Computed values

compound & space group & theory & result & lab value \\
\hline
Zr$_{2}$FeNiSi$_{2}$ & P-62m & r2SCAN meta-GGA & E$_{f}$ -0.75 eV per atom & - \\
β-MnO2 & P42/mnm & PBEsol+U & static dielectric constant 24.0 & static permittivity 12.8 (pyrolusite) \\